Calculated properties

Formula & Symmetry & Case & Method & Remark & Result \\
\hline
antipolar orthorhombic (Pbca) ZrO2 with Al on 6.25% of the cation sites and compensating vacancies on 1.56% of the O sites & - & clamped to the polar phase's (001) plane at -2% biaxial strain, in its own lowest orientation, one quasi-random Zr30Al2O63 cell & HSE06 on r2SCAN+rVV10 geometries & not checked against measurements & highest occupied energy level vs. that of the ferroelectric Pca2_1 film, aligned on the anions -0.10 eV; conduction-band offset relative to the polar Pca21 film (anion-aligned) -0.06 eV \\
gas-phase reaction Ti(vinyl)(NMe2)3 → Ti(NMe2)3 + vinyl & - & - & CCSD(T)//PBE0-D3(BJ) & not checked against measurements & BDE at 298 K 325.4 kJ/mol \\
CH$_3$O* dissociation to CH$_3$* + O* at the (10$\bar{1}$1) surface of ruthenium & - & - & r2SCAN+rVV10//rev-vdW-DF2 & not checked against measurements & reaction energy with each species adsorbed separately -1.10 eV \\
product complex of the gas-phase reaction Ru(C2H5)Cp(CO)2 + Si(NH2)4 → Ru(NH2)Cp(CO)2 + Si(NH2)3(CH2CH3) & - & singlet; second reactant: a molecular model of an amino group; surface modeled: silicon nitride & ωB97X-D3(BJ) & - & molar entropy at 298 K and 1 bar referenced to the isolated reactants -154.9 J/(mol K); Hirshfeld charge of the first reactant fragment 0.17 e \\
V_O near the orthorhombic Hf$_{0.5}$Zr$_{0.5}$O$_2$(100)/amorphous SiO$_2$ interface & - & 0.6 Å into the amorphous SiO2 from interface 1, total charge +1, reaction: H in the O vacancy → the vacancy + H on a nearby anion & HISS + transition-state theory with a kT/h prefactor & one path at one site in one model; not checked against measurements & log10(k$_f$/s⁻¹) with zero-point energy correction at 125 °C -18.9; log10(k$_f$/s⁻¹) with zero-point energy correction at 400 °C -5.7; zero-point-corrected log10 of the reverse reaction rate in s⁻¹ at 125 °C 8.1; zero-point-corrected log10 of the reverse reaction rate in s⁻¹ at 400 °C 10.3 \\
amorphous 3:1:2 indium-gallium-zinc oxide & - & Zn atom (neighbours O at 1.94, 2.03 and 2.03 Å; H at 1.65 Å; nearest metal In at 3.06 Å; 1.65 Å from the defect) at interstitial H (charge -1; as H on metal; nearest metals Zn at 1.7 Å, Zn at 1.7 Å, In at 3.0 Å, In at 3.2 Å and Ga at 3.3 Å) & LAK on r2SCAN geometries & such values missed their lab check; a learned potential made the glass; the structure isn't a minimum in HSE06; usually not the lowest form at this charge; includes a lasting rearrangement of the glass & ⁶⁷Zn quadrupole coupling constant (C_Q) -11.1 MHz; electric-field-gradient (EFG) asymmetry η 0.50 \\
hydroxylated (101) face of α-cristobalite (SiO$_2$) bearing 4.9 Q³ silanols per nm² & - & etch step (*CH2)SiF2(CH3) + H2O(g) → *CH3 + SiF2(CH3)(OH)(g) (H2O breaking the last Si-C back bond), 1.63 nm² cell & HSE06-D3(BJ)//r2SCAN+rVV10 & not checked against measurements & pre-reaction adsorption energy (negative = favorable) -0.71 eV; overall reaction energy (isolated reactants to isolated products) -0.57 eV; E(separated products) − E(separated reactants) at the best site found -0.63 eV; final-state energy relative to the separated reactants (products still adsorbed) -1.03 eV; desorption energy E$_{des}$ of the volatile product 0.46 eV \\
an N dangling bond (backed by two Si) with added H near the interface of Si3N4 on Si(001) & - & 0.7 Å into the Si from interface 1 & HSE06 & one site in one model & total spin moment in charge state +2 0.00 μB \\
a single Mo adatom on W(110) with Pt in a quarter of its top layer & - & - & r2SCAN+rVV10 & the added element's arrangement is assumed & place-exchange energy with a surface atom -1.223 eV \\
substitutional N on the O site in amorphous Ga-Zn-O (Ga:Zn = 1:2) & - & at an O site originally bonded to Zn at 1.95 Å, Zn at 1.97 Å, Zn at 2.00 Å, Zn at 2.02 Å & HSE06 & a learned potential made the glass; not checked against measurements, and a related check on crystals missed; one site in one model & E(-1/+1) - E$_{VBM}$ 1.74 eV \\
CHNH* on NiSi(010) (Ni/Si termination, cell with b < a < c) & - & - & optB88-vdW//rev-vdW-DF2 & the same calculation in rev-vdW-DF2 missed its lab check & energy of formation from CH$_4$(g), NH$_3$(g) and H$_2$(g) 0.67 eV \\
Pca2₁ Hf$_{0.25}$Zr$_{0.75}$O$_2$ with 6.25% Ba on cation sites, compensated by vacancies on 3.12% of O sites & - & stress-free, one quasi-random Zr23Hf7Ba2O62 cell, single domain, axis 1 the long one and 3 along the polarization as counted from fluorite & r2SCAN+rVV10 & not checked against measurements & piezoelectric coefficient e$_{33}$ -1.65 C/m²; piezoelectric coefficient e$_{31}$ -1.57 C/m²; piezoelectric coefficient e$_{32}$ -2.13 C/m²; piezoelectric coefficient e$_{15}$ -0.33 C/m²; piezoelectric coefficient e$_{24}$ 0.50 C/m² \\
pristine NiAl (110) facet & - & Si atom (bonded to 4 F, and to Ni of the surface) of intact adsorbed SiF4, coverage 1.08 per nm² & PBEsol ΔSCF on r2SCAN+rVV10 geometries & its lab check passed, but had no case like this; partly dissociated, with a bond stretched by over 18% & Fermi-referenced Si 2p3/2 XPS binding energy calibrated to a single measured peak 101.98 eV \\
transformation of Si(CH$_3$)$_3$(OSiH$_3$) plus NH$_3$ into Si(CH$_3$)$_3$(NH$_2$) plus SiH$_3$(OH) under aqueous conditions & - & undissociated molecules at 1 mol/L in pure water, no explicit solvent & PBE0-D3(BJ)/SMD//B3LYP-D4 & checked against only a few measurements & ΔG$_{rxn}$ at 25 °C 57.9 kJ/mol \\
gaseous PtI2⁻ & - & doublet, anion of: platinum diiodide & ωB97X-D3(BJ) & - & zero-point energy 0.027 eV \\
a-Ga-Zn-O (cation ratio Ga:Zn = 2:1) & - & Ga atom (neighbours O at 1.80, 1.88, 1.88 and 1.90 Å; nearest metal Zn at 3.04 Å), defect-free, quenched sample 2 & r2SCAN ΔSCF & not checked against measurements; a learned potential made the glass & Ga 2p chemical shift in binding energy, referenced to the average of all Ga sites in the defect-free film -0.20 eV \\
isolated Fe⁰–Kr⁰ atom pair & - & lowest electronic state found, the interaction energy over the bare nuclei's repulsion & scalar-relativistic r2SCAN & not checked against measurements & screening function at r = 1.2 Å 0.00418; screening function at r = 1.3 Å 0.00297; screening function at r = 1.4 Å 0.00212; screening function at r = 1.5 Å 0.00151; screening function at r = 1.6 Å 0.00108; screening function at r = 1.8 Å 0.000551 \\
freestanding Hf$_{0.5}$Zr$_{0.5}$O$_2$ membrane with (001) faces and 6 cation layers, derived from the polar oIII polymorph (Pca2_1) & - & polar axis c, Hf and Zr in alternate planes, with 1 × (F⁻ added on the positive face and H⁺ added on the negative face) per 26 Å² cell & LDA on r2SCAN+rVV10 geometries & not checked against measurements; rough, as the bare film leaves this phase & energy of reaction of the pristine film with HF, per charge pair formed on its faces (negative if exothermic) -2.147 eV \\
ligand-exchange equilibrium [Al(H$_2$O)$_6$]³⁺ + C$_3$H$_6$NO$_3$⁻ ⇄ [Al(C$_3$H$_6$NO$_3$)(H$_2$O)$_4$]²⁺ + 2 H$_2$O in aqueous medium & - & ligand, in any protonation state: L-serinate & ωB97M-V/C-PCM//B3LYP-D4 with no outer waters & the same calculation in ωB97M-V/SMD missed its lab check & log K for binding at 25 °C 27.3 \\
tetragonal niobium phosphide & I4$_1$md & slip by [100] on (010), between atomic planes 1.67 Å apart & PBEsol on r2SCAN geometries & not checked against measurements & γ$_{usf}$ with in-plane atomic positions held fixed and relaxation along the plane normal 2689 mJ/m² \\
β-silicon nitride & - & Si$_\text{i}$, charge -1, spin 1/2, about Cs symmetry, nucleus: Si with 4 N at 1.83 to 1.84 Å and 1 Si at 2.28 Å, 2.28 Å from the atom with the most spin & HSE06 & the isotropic part lacks core polarization & ²⁹Si A-tensor principal component of least magnitude 20.0 MHz; middle principal silicon-29 HFC value by magnitude 20.2 MHz; ²⁹Si HF tensor principal value A$_{ii}$ (largest in magnitude) 22.4 MHz \\
solute SiH(GeH$_3$)(OH)-GeH$_3$ in liquid H2O & - & before any attack on the bond shown by the dash & B3LYP-D4/C-PCM & - & length of the Si–Ge bond to the leaving group 2.397 Å \\
InGaZnO$_4$ in the amorphous phase & - & Ga atom (bonded to 4 O; 3.46 Å from the defect) at an O vacancy (charge 0; the missing O was bonded to 1 In, 2 Ga and 1 Zn; nearest metals Ga at 1.5 Å, Ga at 1.7 Å, Zn at 2.2 Å, In at 2.4 Å and Ga at 3.5 Å) & r2SCAN & such values missed their lab check; a learned potential made the glass & ⁷¹Ga quadrupole coupling constant (C_Q) 17.7 MHz; electric-field-gradient (EFG) asymmetry η 0.58 \\
amorphous Al2O3 with 7.2 OH per nm² & - & reaction O-H* + GaMe3 → O-GaMe2* + CH4 (GaMe3 = trimethylgallium) at a full inhibitor layer of aniline (bound by aniline + OH* → C6H6N* + H2O; 4.5 per nm²), less one molecule per cell,, 1.11 nm² cell & ωB97M-V//r2SCAN+rVV10 & not checked against measurements; one patch of a glass that a learned potential made; the slab has a lower form & final-state energy with products adsorbed, relative to reactants at infinite separation -1.26 eV; overall reaction energy, separated reactants to separated products -1.06 eV \\